Simulation summary

compound; space group; case; theory; remark; ⁶⁹Ga isotropic hyperfine coupling [MHz]; dipolar hyperfine coupling T(⁶⁹Ga) (A∥ = A_iso + 2T) [MHz]
wurtzite GaN; -; Si_Ga–Li_Ga center, charge +1, spin 1, about C1 symmetry, nucleus: Ga with 4 N at 1.93 to 1.95 Å, 1.95 Å from the atom with the most spin; HSE06; the isotropic part lacks core polarization; -50.1; -0.66
beta-Ga2O3; C2/m; Ca on Ga's site next to Ge on Ga's site, charge +1, spin 1/2, on the Ga site with 4 O at a mean 1.84 Å and the Ga site with 6 O at a mean 2.00 Å, about C1 symmetry, nucleus: Ga with 6 O at 1.93 to 2.07 Å, 2.07 Å from the atom with the most spin; r²SCAN on HSE06 geometries; "the isotropic part lacks core polarization; in a test radical the isotropic part was over 25% off the all-electron value"; -44.3; -0.59